At the r²SCAN with HSE06's opening level, amorphous SiO₂/largely crystalline HfO₂ carrying 3.6×10¹⁴ cations/cm² of Ca oxide as a layer (remark: a learned potential made the glass; this method failed its lab check) shows a theoretical slab gap of 4.924 eV.